Y₆InAlN₈ in C2/m, +1.5% [100] uniaxial strain, lateral dimensions fixed / r2SCAN / energy relative to the unstrained structure: 3.312 meV per atom / axial stress under uniaxial loading (tensile positive): 5.166 GPa